1. orthorhombic Al2LaLuO6 (No. 44), -1% (100) biaxial strain: MACE-MPA-0 (machine-learned potential) energy relative to the unstrained cell 2.806 meV/atom, mean in-plane stress, positive in tension -4.269 GPa